Calculated properties

formula, symmetry, system, theory, result
HfTiV₂O₈, "Pm, no. 6", "biaxial ε∥ = -1%, (001) plane", PBEsol, longest Hf bond length in the first coordination shell 2.096 angstrom
Ti₄Hf₄CN₇, "Amm2, no. 38", under an applied pressure of 20 GPa, PBEsol, longest Hf bond length in the first coordination shell 2.204 angstrom; (V − V0)/V0 -6.036 %
ordered Hf₀.₅Zr₀.₅O₂, "Pmmn, no. 59", under an applied pressure of 1.5 GPa, PBEsol, longest Hf bond length in the first coordination shell 2.062 angstrom; (V − V0)/V0 -0.755 %
ordered Hf₀.₆Zr₀.₄N, "Immm, no. 71", -4.5% [010] uniaxial strain, PBEsol, longest Hf bond length in the first coordination shell 2.284 angstrom; average lateral strain 0.741 %
HfZrTi₂N₄, "Pmmm, no. 47", "biaxial ε∥ = +1.2%, (100) plane", PBEsol, longest Hf bond length in the first coordination shell 2.218 angstrom; strain along the (100) plane normal -0.716 %
MgHfSi₂O₇, "C2, no. 5", -1.5% [010] uniaxial strain, PBE, longest Hf bond length in the first coordination shell 2.142 angstrom; average lateral strain 0.450 %
Hf2NiCu, Amm2, -0.8% biaxial strain in the (010) plane, PBEsol, longest Hf bond length in the first coordination shell 2.721 angstrom
HfO₂, "Pca2₁, no. 29", "biaxial ε∥ = -1.5%, (001) plane", PBEsol, longest Hf bond length in the first coordination shell 2.195 angstrom; strain along the (001) plane normal 1.020 %
ordered Hf₀.₂₅Ti₀.₇₅O₂, "C2/m, no. 12", -3% [010] uniaxial strain, PBEsol, longest Hf bond length in the first coordination shell 2.067 angstrom; average lateral strain 1.017 %
ordered Hf₀.₅Ti₀.₅N, "Pmmn, no. 59", -, PBE, longest Hf bond length in the first coordination shell 2.238 angstrom
Co₄HfNbSi₄, "Cmmm, no. 65", -, PBE, longest Hf bond length in the first coordination shell 3.050 angstrom
Pb₃ZrHfSnO₉, "Pm, no. 6", +0.5% [100] uniaxial strain, PBEsol, longest Hf bond length in the first coordination shell 2.189 angstrom; average lateral strain -0.124 %
HfSn₃O₈, "Cmmm, no. 65", -, r2SCAN, longest Hf bond length in the first coordination shell 2.201 angstrom
ordered Hf₀.₂₅Ti₀.₇₅Si, "Pmmm, no. 47", -, r2SCAN, longest Hf bond length in the first coordination shell 2.934 angstrom
SnHfSi₂O₈, "Imm2, no. 44", "biaxial ε∥ = -0.8%, (001) plane", r2SCAN, longest Hf bond length in the first coordination shell 2.066 angstrom; strain along the (001) plane normal 0.449 %
HfZr₂O₆, "Immm, no. 71", under an applied pressure of 2.5 GPa, LDA, longest Hf bond length in the first coordination shell 2.159 angstrom; (V − V0)/V0 -0.884 %